First-principles data

SOGGA run on Sr2In3 (Fdd2) finished: average DOS within approximately ±0.2 eV of the Fermi level = 0.554 states/eV per atom
GGA-PBEsol run on rubidium nickel tribromide (RbNiBr3) (P63/mmc), neutral interstitial fluorine atom, 30-site supercell, all Δμ = 0 relative to the elemental phases (remark: not the ground state) finished: formation enthalpy = -0.91 eV